Computed values

At the BEEF-vdW on rev-vdW-DF2 geometries level, an ordered monolayer of the phosphonic acid C8H19O3P (R-PO(OH)2 → RPO3* + H2, R = octyl) on bare Cu(111) surface (surface density 5.21 molecules per nm², 2 in each cell) (remark: not checked against measurements; includes a rearrangement of the surface) shows a monolayer formation energy per molecule from the uncoated substrate and the vapor (negative values favorable) of -0.35 eV.
At the optB88-vdW on rev-vdW-DF2 geometries level, an ordered monolayer of the carboxylic acid C13H10O2 (R-COOH → RCOO* + H*, R = biphenyl-4-yl, H* on a surface anion) on bare (1̄11) surface of the monoclinic polymorph of HfO₂ (surface density 4.58 molecules per nm², 2 in each cell) (remark: not checked against measurements) shows a monolayer formation energy per molecule from the uncoated substrate and the vapor (negative values favorable) of -3.10 eV.
According to optB88-vdW on rev-vdW-DF2 geometries, an ordered monolayer of the phosphonic acid C12H24F3O3P (R-PO(OH)2 → RPO3H* + H*, R = 12,12,12-trifluorododecyl, H* on a surface anion) on bare α-Al2O3(0001) (3.41 molecules per nm², 2 per cell) (remark: not checked against measurements; protons moved, so the layer isn't quite the equation's product; includes a rearrangement of the surface) has a monolayer formation energy per molecule from the uncoated substrate and the vapor (negative values favorable) of -5.17 eV.
According to r2SCAN+rVV10 on rev-vdW-DF2 geometries, an ordered monolayer of the carboxylic acid C9H18O2 (R-COOH → RCOO* + ½ H2, R = octyl) on bare W(110) (3.54 molecules per nm², 1 per cell) (remark: not checked against measurements; a carboxylate has bent over, and binds through its carbon too) has a monolayer formation energy per molecule from the uncoated substrate and the vapor (negative values favorable) of -3.01 eV.
At the BEEF-vdW on rev-vdW-DF2 geometries level, an ordered monolayer of the carboxylic acid C12H24O2 (R-COOH → RCOO* + ½ H2, R = undecyl) on bare Ru(0001) (5.29 molecules per nm², 1 per cell) (remark: not checked against measurements) shows a monolayer formation energy per molecule from the uncoated substrate and the vapor (negative values favorable) of -1.70 eV and a work function of the bare surface of 5.23 eV.
At the BEEF-vdW on rev-vdW-DF2 geometries level, an ordered monolayer of the carboxylic acid C11H5F17O2 (R-COOH → RCOO* + ½ H2, R = 1H,1H,2H,2H-perfluorodecyl) on bare Mo(110) surface (surface density 3.58 molecules per nm², 1 in each cell) (remark: not checked against measurements; a carboxylate has bent over, and binds through its carbon too) shows a monolayer formation energy per molecule from the uncoated substrate and the vapor (negative values favorable) of -2.62 eV.